orthorhombic molybdenum tungsten sulfide MoW2S9 (No. 65) (P = 3 GPa) was studied in PBEsol, where its volume equals 26 A^3/atom.
In2GaScSb4 (P3m1) was studied in MACE-MPA-0+D3(BJ) (machine-learned potential) (remark: without LO-TO splitting), where its maximum zone-center phonon frequency (no LO-TO splitting) equals 215 cm-1.
Within PBEsol+U, monoclinic copper indium aluminum oxide Cu2InAlO4 (No. 12) is found to have a volume of 12 A^3/atom.
Within PBE+U, monoclinic vanadium lead oxide V4PbO8 (No. 12) is found to have an E_form of -2.3 eV/atom.
Ga2SeS (R3m) (at 6 GPa) was studied in LDA, where its calculated band gap equals 0.6 eV.
Within PET-OMAD-S (machine-learned potential), monoclinic indium gallium aluminum arsenide InGa3Al3As7 (No. 8) is found to have a Hill-averaged shear modulus G_H of 34.04 GPa, an isotropic Young's modulus in the Voigt–Reuss–Hill (VRH) scheme of 86.53 GPa, a Poisson's ratio from the Hill-averaged bulk and shear moduli of 0.271, an empirical-model Hv of 5.140 GPa, a longitudinal sound velocity v_l (polycrystalline) of 4.808 km s⁻¹ and a S-wave velocity of the polycrystalline material of 2.695 km s⁻¹.
Within PBEsol, rhombohedral scandium zinc aluminum oxide ScZnAlO4 (No. 160) (under biaxial strain of -2% in the (0001) plane) is found to have an energy difference ΔE with respect to the unstrained lattice of 8.881 meV per atom and a mean in-plane stress (negative in compression) of -6.853 GPa.
orthorhombic Ti-Ta-Co compound TiTaCo2 (No. 25) was studied in PBE, where its volume equals 14 A^3/atom.
trigonal copper indium gallium oxide Cu2InGaO4 (No. 164) was studied in PBE (remark: doubtful), where its static ε_r equals 10.
Within PBE, InBSeF4 (F-43m) is found to have an E_form of -1.9 eV/atom.
An atomically thin sheet of vanadium disulfide was studied in PBE, where its magnetic moment equals 0.3 Bohr magnetons per atom.
Within PBE, Ti4Nb4C5 (Cm) (+2.4% biaxial strain in the (001) plane) is found to have a volume of 13 A^3/atom.
Within HSE06@PBE, an atomically thin sheet of Bi3Ge2SbTe8 (strained +3% along both in-plane axes) is found to have a valence band maximum below the vacuum level of 5.4 eV.
orthorhombic ZnGeN2 (Pna21) (+2.4% biaxial strain in the (010) plane) was studied in PBE, where its longest N–neighbour distance in the first coordination sphere equals 2.110 Å and its lattice strain Δd/d_0 of the (010) planes equals -1.409 %.
monoclinic tungsten platinum telluride WPtTe4 (No. 10) was studied in rVV10, where its volume equals 28 A^3/atom.
Within PET-MAD-S 1.6 (machine-learned potential), orthorhombic C2Li3Si (No. 44) is found to have an E_form of 0.3 eV/atom.